Computed values

Calculations on gaseous SeO2Cl2 (name: dichlorodioxoselenium) with ωB97M-V//ωB97X-D3(BJ) yield an EA (adiabatic) of 3.60 eV.
Calculations on gaseous CH3C(O)CH2 with ωB97M-V//ωB97X-D3(BJ) (remark: not checked against measurements) yield an EA (adiabatic) of 1.69 eV.
With r²SCAN-D4//ωB97X-D3(BJ), we obtain for gaseous Fe(dmbd) (name: (2,3-dimethylbutadiene)iron) (remark: not checked against measurements; a ground state's spin is unsure; the ion may have a lower form) an EA (adiabatic) of 0.54 eV and an anion VDE of 0.86 eV.
Calculations on gaseous Rh(MeCp)(C2H4)2 (name: bis(ethylene)(methylcyclopentadienyl)rhodium) with PBE0-D3(BJ)//ωB97X-D3(BJ) (remark: not checked against measurements; the ion is at best metastable) yield an EA (adiabatic) of -0.18 eV and an anion VDE of 0.47 eV.
Calculations on gaseous AlF3(OMe2) (name: (dimethyl ether)trifluoroaluminium) with PBE0-D3(BJ)//ωB97X-D3(BJ) (remark: not checked against measurements; the ion is at best metastable; a dipole-bound anion wouldn't show in this basis) yield an electron affinity (adiabatic, anion in loosely held pieces) of -0.17 eV.
With ωB97M-V//ωB97X-D3(BJ), we obtain for gaseous Mg(EtCp)2 (name: bis(ethylcyclopentadienyl)magnesium) (remark: not checked against measurements; the ion is at best metastable) an EA (adiabatic) of -0.40 eV and an anion VDE of 0.79 eV.
Calculations on gaseous CH2CHCH2CH2 with ωB97M-V//ωB97X-D3(BJ) (remark: not checked against measurements) yield an EA (adiabatic) of 0.13 eV.
Calculations on gaseous Zn(NH2)2 (name: diamidozinc) with CCSD(T)//ωB97X-D3(BJ) (remark: not checked against measurements; the ion is at best metastable) yield an EA (adiabatic) of -0.29 eV and an anion VDE of 0.47 eV.